We ran DFT-r2SCAN on Ge2Pt5 (C2/c) and found that its imaginary part of the interband dielectric function at 0.5 eV is 79, its imaginary part of the interband dielectric function at 0.75 eV is 49, its imaginary part of the interband dielectric function at 1 eV is 41, its imaginary part of the interband dielectric function at 1.25 eV is 40, its imaginary part of the interband dielectric function at 1.5 eV is 37 and its imaginary part of the interband dielectric function at 2 eV is 24.

We ran DFT-HSE06 on CsKMnF4 (I4mm) and found that its computed bandgap is 4.94 eV.

We ran r2SCAN+rVV10 on Y3CuTe2 (C2/m) and found that its 4d orbital population per Y atom (occupied states) is 2.2, its band center ε_4d − E_F of occupied Y states is -2.39 eV, its 3d orbital population per Cu atom (occupied states) is 9.7, its band center ε_3d − E_F of occupied Cu states is -3.27 eV, its 5s orbital population per Te atom (occupied states) is 1.6 and its band center ε_5s − E_F of occupied Te states is -12.29 eV.

We ran DFT-r2SCAN on InMg3Pd2 (P4/mmm) and found that its average Bader charge of Mg is 1.55 e, its average Bader charge of Pd is -1.82 e and its average Bader charge of In is -1.02 e.

We ran r2SCAN+U on Li3MnO14P4V (P1) and found that its 3d orbital population per Mn atom (occupied states) is 5.2, its occupied Mn 3d band center relative to the valence band maximum is -2.07 eV, its 3d orbital population per V atom (occupied states) is 3.0, its occupied V 3d band center relative to the valence band maximum is -2.21 eV, its 3p orbital population per P atom (occupied states) is 1.1 and its occupied P 3p band center relative to the valence band maximum is -6.80 eV.

We ran DFT-r2SCAN on Ag6InSb (Pmm2) (remark: metallic, and in good metals electrons carry most of the heat) and found that its bulk modulus divided by modulus of rigidity is 3.48, its speed of longitudinal sound waves is 3.55 km/s, its transverse sound velocity is 1.62 km/s, its Debye-averaged speed of sound is 1.82 km/s, its Debye temperature θ_D is 204 K and its minimal lattice thermal conductivity (k_min) is 0.53 W/mK.

When Br2Ga (Pnna) is calculated with r2SCAN+rVV10, the second-order elastic constant C44 is 4.6 GPa, the second-order elastic constant C55 is 5.6 GPa and the second-order elastic constant C66 is 8.6 GPa.

When Cu3La7O16SrZn (P1) is calculated with DFT-r2SCAN, the m*_DOS (electrons) is 2.9 m_0, the effective density of states for electrons at T = 300 K is 1.2e+20 cm⁻³, the splitting between the lowest CB and the next like-spin CB is 0.01 eV, the m_h* is 4.4 m_0, the density-of-states mass m_d* for holes is 6.2 m_0 and the effective density of states in the valence band at 300 K is 3.9e+20 cm⁻³.

When LaTe3Y2 (Immm) is calculated with r2SCAN+rVV10, the 5d orbital population per La atom (occupied states) is 2.3, the 4f orbital population per La atom (occupied states) is 0.2, the band center ε_4f − E_F of occupied La states is -2.00 eV, the 4d orbital population per Y atom (occupied states) is 2.2, the 5s orbital population per Te atom (occupied states) is 1.6 and the band center ε_5s − E_F of occupied Te states is -12.69 eV.

We ran DFT-r2SCAN on AlTi3 (Pm-3n) and found that its reflectivity for light of wavelength 450 nm is 53 %, its reflectivity for light of wavelength 550 nm is 58 %, its reflectivity for light of wavelength 633 nm is 64 % and its reflectivity for light of wavelength 650 nm is 64 %.

We ran DFT-r2SCAN on GeNbTi (P-62m) and found that its mean Ti Bader volume is 11.0 Å³, its mean Nb Bader volume is 17.6 Å³ and its mean Ge Bader volume is 20.8 Å³.

We ran DFT-r2SCAN on Sr2NiPt3Sn4 (P-4m2) and found that its 5p orbital population per Sn atom (occupied states) is 3.0 and its band center ε_5p − E_F of occupied Sn states is -3.20 eV.

We ran DFT-r2SCAN on CoGa2Ir2MnTi2 (P-4m2) and found that its ratio of absorption cross-section to particle volume for a small sphere suspended in water at wavelengths of 400 to 700 nm is 7.9 μm²/μm³ and its ratio of absorption cross-section to particle volume for a small sphere suspended in water at wavelengths of 700 to 1350 nm is 4.6 μm²/μm³.

When Zr2PtGa3 (Fmmm) is calculated with DFT-r2SCAN, the average Bader charge of Zr is 1.49 e, the average Bader charge of Pt is -1.71 e and the average Bader charge of Ga is -0.42 e.

When Ba2In4PdRh (Amm2) is calculated with DFT-r2SCAN, the second-order elastic constant C44 is 22.7 GPa, the second-order elastic constant C55 is 24.5 GPa and the second-order elastic constant C66 is 43.2 GPa.

We ran DFT-r2SCAN on CrB-type YbSi (Cmcm) and found that its unscreened Drude plasma energy is 2.68 eV, its smallest principal Drude plasma energy ħω_p is 2.22 eV, its energy of the lowest-lying plasmon is 14.43 eV, its absorptance averaged over the solar spectrum in the opaque limit is 55 %, its luminous transmittance T_lum for a 10 nm thin film is 37 % and its width of the hyperbolic region is 0.00 eV.